Calculated properties

r2SCAN+rVV10 gives C15H11CrNO3 (space group P-1) a mean Bader basin volume (N) of 15.5 Å³, a mean Bader basin volume (H) of 6.2 Å³, a mean Bader basin volume (Cr) of 9.0 Å³, a mean Bader basin volume (C) of 10.2 Å³ and a mean Bader basin volume (O) of 19.6 Å³.
r2SCAN+rVV10 predicts that C5H12CdCl3N (space group Cc) has a mean Bader basin volume (N) of 12.0 Å³, a mean Bader basin volume (H) of 5.6 Å³, a mean Bader basin volume (Cd) of 15.8 Å³, a mean Bader basin volume (C) of 8.4 Å³ and a mean Bader basin volume (Cl) of 30.5 Å³.
r²SCAN predicts that ZrRu6Al5 (space group Immm) has a mean Bader basin volume (Zr) of 11.5 Å³, a mean Bader basin volume (Ru) of 21.4 Å³ and a mean Bader basin volume (Al) of 5.6 Å³.
r2SCAN+U+rVV10 predicts that NiC4O4·6H2O (space group P2_1/c) has a mean Bader basin volume (Ni) of 8.9 Å³, a mean Bader basin volume (H) of 1.6 Å³, a mean Bader basin volume (C) of 8.5 Å³ and a mean Bader basin volume (O) of 16.0 Å³.
r²SCAN gives Tl2PaTaO6 (space group Fm-3m) a mean Bader basin volume (Tl) of 23.2 Å³, a mean Bader basin volume (Pa) of 15.4 Å³, a mean Bader basin volume (Ta) of 9.1 Å³ and a mean Bader basin volume (O) of 13.0 Å³.
r²SCAN gives alpha-PbO2-type zinc fluoride a mean Bader basin volume (Zn) of 8.6 Å³ and a mean Bader basin volume (F) of 12.7 Å³.
r²SCAN gives Pt4Pd2Nb (space group C2/m) a mean Bader basin volume (Nb) of 11.9 Å³, a mean Bader basin volume (Pd) of 14.6 Å³ and a mean Bader basin volume (Pt) of 16.6 Å³.
r²SCAN gives NiCu3 (space group P2/m) a mean Bader basin volume (Ni) of 11.4 Å³ and a mean Bader basin volume (Cu) of 11.1 Å³.